{"formula": "zinc-blende AlAs", "sg": "F-43m", "case": "vacancy of Al next to a vacancy of As, in its lowest form at each charge", "xc": "hybrid DFT (HSE06)", "remark": "not checked against measurements", "lowest principal value of the elastic dipole (positive if it expands the crystal) (charge +1, Fermi level at the valence band top) [eV]": -0.9, "middle principal value of the elastic dipole (positive if it expands the crystal) (charge +1, Fermi level at the valence band top) [eV]": 0.9, "highest principal value of the elastic dipole (positive if it expands the crystal) (charge +1, Fermi level at the valence band top) [eV]": 4.6}
{"formula": "SiOCH, modeled as methylated amorphous SiO₂ with 2.8 Si-CH₃ and 1.4 OH per nm²", "case": "bis(cyclopentadienyl)dihydridomolybdenum adsorbed, 1.45 nm² cell", "xc": "optB88-vdW//r2SCAN+rVV10", "remark": "not checked against measurements; one patch of a glass that a learned potential made; the slab may have a lower form", "molecular adsorption energy (negative if bound) [eV]": -1.05}
{"formula": "amorphous In-Ga-Zn oxide (In:Ga:Zn = 1:3:2)", "case": "O atom (bonded to 2 Ga and 1 Zn; 2.98 Å from the defect) at an O vacancy (charge 0; the missing O was bonded to 3 Ga; nearest metals Ga at 1.4 Å, Ga at 1.7 Å, Ga at 1.9 Å, Zn at 3.5 Å and Zn at 3.5 Å)", "xc": "HSE06 on r2SCAN geometries", "remark": "such values missed their lab check; a learned potential made the glass", "quadrupole coupling C_Q of ¹⁷O [MHz]": 5.69}
{"formula": "AlH(CH₃)Br adspecies on the Al termination of Al₃Ti(110)", "xc": "r2SCAN+rVV10//rev-vdW-DF2", "remark": "the same calculation in rev-vdW-DF2 missed its lab check", "adsorption energy (negative if bound) [eV]": -2.02, "formation energy (against Al(s), HBr(g), CH4(g) and H2(g)) [eV]": -1.97}
{"formula": "gas-phase reaction WCl5(C2H4) → WCl5 + C2H4", "xc": "PBE0-D3(BJ)", "W-C distance to the leaving ligand in the reactant [Å]": 2.638, "total Wiberg-Mayer bond order to the leaving ligand": 0.41, "Bader charge on the leaving ligand in the reactant [e]": 0.11, "electronic dissociation energy to unrelaxed fragments [kJ/mol]": 96}
{"formula": "glassy Si₂N₂O", "case": "reaction Si-O + H2O → Si-OH + H-O of one molecule with one Si-O bond, at one 1.64 Å bond picked as typical, with the attacked Si bonded to 1 O and 3 N, and the leaving O to 2 Si at an angle of 128° to the bond", "xc": "PBE0-D3(BJ) on r2SCAN+rVV10 geometries", "remark": "barely checked against measurements; a learned potential made the glass; probably about 0.2 eV too low, to judge by coupled cluster on molecules; the attacked bond doesn't fully break", "transition-state energy (relative to the free gas and the empty glass) [eV]": 2.43, "activation barrier (from the molecule's lowest state beside the bond) [eV]": 2.54}
{"formula": "SiO₂ on Si₀.₇₅Ge₀.₂₅(110) biaxially strained to the Si lattice constant", "case": "Si atom (bonded to 1 H at 1.49 Å and 3 Si at 2.28 to 2.33 Å; bonded to the added H; 1.0 Å into the Si0.75Ge0.25 from the interface) at interstitial H (charge -1; at the interface) in a stack", "xc": "r2SCAN ΔSCF on HSE06 geometries", "remark": "atoms' shifts narrowly missed their lab check; one small model of the interface; the frozen core made Si's shifts 12% too large in test molecules", "core-level Si 2p binding-energy shift (relative to the same atom without the defect) [eV]": -1.59}
{"formula": "gaseous BiF5", "case": "name: bismuth pentafluoride", "xc": "r2SCAN-D4//ωB97X-D3(BJ)", "remark": "not checked against measurements", "adiabatic ionization energy [eV]": 13.54, "vertical electron affinity [eV]": 3.65, "adiabatic electron affinity [eV]": 4.73, "anion vertical detachment energy [eV]": 5.20}
{"formula": "AlN in the NaCl (B1) structure containing 16.7% magnesium and 8.33% tantalum on the metal sites", "case": "stress-free, one quasi-random Al36Mg8Ta4N48 cell", "xc": "HSE06 on r2SCAN+rVV10 geometries", "remark": "this method missed its lab check", "computed band gap (counting any defect levels) [eV]": 2.22}
{"formula": "CH₂CHCCH + O → CHCHCCH + OH reaction with all species adsorbed on Ir(211)", "xc": "RPBE//rev-vdW-DF2", "remark": "not checked against measurements", "reaction energy (each species adsorbed separately) [eV]": 0.23}
{"formula": "polar orthorhombic (Pca21) ZrO2 with Gd on 6.25% of the cation sites and compensating vacancies on 1.56% of the O sites", "case": "clamped to the polar phase's (001) plane at +2% biaxial strain, in its own lowest orientation, one quasi-random Zr30Gd2O63 cell", "xc": "DFT-PBEsol", "remark": "not checked against measurements", "shortest edge of the pseudocubic cell [Å]": 5.014, "middle edge of the pseudocubic cell [Å]": 5.178, "longest edge of the pseudocubic cell [Å]": 5.368}
{"formula": "low-density a-InGaZnO₄ (ρ = 4.75 g/cm³)", "case": "O vacancy (charge +1; the missing O was bonded to 1 Ga and 2 Zn; nearest metals Ga at 1.8 Å, Zn at 2.6 Å, Zn at 2.8 Å, In at 3.0 Å and Ga at 3.7 Å)", "xc": "HSE06 on r2SCAN geometries", "remark": "not checked against measurements; a learned potential made the glass; this form is never the stable one in HSE06", "standard deviation of the whole ESR pattern from In, Ga and H hyperfine splittings [mT]": 121.5, "standard deviation of the whole ESR pattern from In, Ga and H hyperfine splittings (without the nucleus that adds most) [mT]": 2.6, "participation ratio of the spin (as a share of a cell of about 170 atoms)": 0.022}